Task: estimate the r2SCAN with independent particles and HSE06's gap result for CdSO4 (Cmcm) (gap: HSE06, wavelength: 589, thickness: 500).
Answer: high-frequency dielectric constant ε_∞ in the independent-particle approximation 2.92

Q: What does r2SCAN+rVV10 with independent particles and HSE06's gap give for grossite CaAl4O7 (gap: HSE06, wavelength: 589, thickness: 500)?
A: The high-frequency dielectric constant ε_∞ in the independent-particle approximation is 2.58.

Task: estimate the r2SCAN+rVV10 with independent particles and HSE06's gap result for CsSrH3 (Pm-3m) (gap: HSE06, wavelength: 589, thickness: 500).
Answer: high-frequency dielectric constant ε_∞ in the independent-particle approximation 2.97